Calculated properties

crystal & symmetry & functional & highest infrared-active longitudinal optical mode frequency [cm⁻¹] \\
\hline
orthorhombic SrLaAgSe$_{2}$S & Cmcm, No. 63 & r2SCAN and r2SCAN+rVV10 & 256 \\
trigonal BaMgCr$_{2}$O$_{8}$ & P$\bar{3}$m1, No. 164 & r2SCAN & 1030 \\
rhombohedral Sr$_{3}$YIrO$_{6}$ & R$\bar{3}$c, No. 167 & r2SCAN & 601 \\
TiMnCoSi & F-43m & r2SCAN & 431 \\
monoclinic NiCr$_{2}$S$_{4}$ & C2/m, No. 12 & r2SCAN and PBEsol+U & 386 \\
monoclinic ZnBeSe$_{2}$ & Cm, No. 8 & r2SCAN & 532 \\
tetragonal Zn$_{3}$CoAl$_{8}$O$_{16}$ & P$\bar{4}$m2, No. 115 & r2SCAN+U and HSE06 & 835 \\
monoclinic NiFeSe$_{4}$ & P2$_{1}$/c, No. 14 & r2SCAN and PBEsol+U & 295 \\
triclinic YCuW₂O₈ & P1̄ & r2SCAN & 917 \\
CaAg2GeS4 & I222 & r2SCAN & 407 \\
orthorhombic ZrSe$_{3}$ & Cmcm, No. 63 & r2SCAN and r2SCAN+rVV10 & 303 \\
PbSc2S4 & Pnma & r2SCAN & 385 \\
rhombohedral NiIn$_{2}$SnO$_{6}$ & R3, No. 146 & r2SCAN+U and HSE06 & 656 \\
triclinic Ba(PF$_{6}$)$_{2}$ & P1, No. 1 & r2SCAN and r2SCAN+rVV10 & 961 \\
monoclinic Ca$_{2}$SnO$_{2}$Se$_{2}$ & C2/m, No. 12 & r2SCAN & 632 \\
La4O4Se3 & Amm2 & r2SCAN & 508 \\
orthorhombic CsMoO$_{3}$(IO$_{3}$) & Pna2$_{1}$, No. 33 & r2SCAN & 969 \\
triclinic La$_{2}$Mo$_{2}$O$_{9}$ & P1, No. 1 & r2SCAN & 964 \\
MgNbRuIn & F-43m & r2SCAN & 315 \\
cubic HfOSe & P2$_{1}$3, No. 198 & r2SCAN & 578 \\
W3MoSe8 & P-6m2 & r2SCAN and r2SCAN+rVV10 & 355 \\
tetragonal BaSr$_{4}$Au$_{2}$O$_{8}$ & I4/mmm, No. 139 & r2SCAN & 625 \\
AuInO2 & R-3m & r2SCAN & 660 \\
AgFe2GaTe4 & I-42m & r2SCAN+rVV10 and PBEsol+U & 222 \\
tetragonal Y$_{2}$Cu$_{2}$O$_{2}$TeSe & P4mm, No. 99 & r2SCAN & 563 \\
tetragonal ordered Mg$_{0.2}$Cd$_{0.8}$Se & I$\bar{4}$, No. 82 & r2SCAN and r2SCAN+rVV10 & 296 \\
orthorhombic Na$_{2}$ZnSn$_{2}$S$_{6}$ & Fdd2, No. 43 & r2SCAN and r2SCAN+rVV10 & 396 \\
tetragonal Ba$_{2}$CuSi$_{2}$O$_{7}$ & P$\bar{4}$2$_{1}$m, No. 113 & r2SCAN and HSE06 & 1046 \\
tetragonal BiCu$_{2}$GaSe$_{4}$ & I$\bar{4}$2m, No. 121 & r2SCAN and r2SCAN+rVV10 & 246 \\
trigonal FeGeSbO$_{6}$ & P$\bar{3}$1c, No. 163 & r2SCAN+U and HSE06 & 744 \\
rhombohedral Sr$_{7}$Hf(BO$_{3}$)$_{6}$ & R$\bar{3}$, No. 148 & r2SCAN & 1390 \\
Ba2AuP & R3m & r2SCAN and r2SCAN+rVV10 & 247 \\